According to TASK, an O vacancy with 2 La in place of 2 Hf beside it near the interface of amorphous HfO2 on amorphous InGaZnO4 (5.7 Å into the amorphous HfO2 from interface 1) (remark: one site in one model; a metastable level in HSE06; the same calculation in HSE06 missed its lab check) has a Fermi level above the amorphous InGaZnO4 VBM at which charge states +1 and 0 have equal formation energy of 0.56 eV. At the HISS level, N on the O site near the a-SiO2/a-InGaZnO4 heterointerface (interface model 2) (1.5 Å into the a-InGaZnO4 from interface 1) (remark: one site in one model; includes a wider rearrangement of the stack; an unsure charge correction; the same calculation in HSE06 missed its lab check) shows a Fermi level above the amorphous InGaZnO4 VBM at which charge states +5 and +1 have equal formation energy of 2.40 eV. At the r2SCAN level, O-deficient site (V_O) with added N close to the a-Al2O3/a-InGaZnO4 interface (0.2 Å into the a-InGaZnO4 from interface 1) (remark: one site in one model; one charge is only metastable; the glass itself may hold the carrier; the defect moves or rebonds away from this site; includes a wider rearrangement of the stack; its depth differs with its charge; the same calculation in HSE06 missed its lab check) shows a Fermi level above the amorphous InGaZnO4 VBM at which charge states +5 and +4 have equal formation energy of 2.16 eV.